DFT results

HSEsol predicts that a neutral O vacancy (site 6 of 10) in In4AsPO10 (P1) (32-atom cell) has a theoretical width of the largest electronic gap close to E_F of 2.537 eV and a theoretical E_gap (HOMO-LUMO) of 2.537 eV.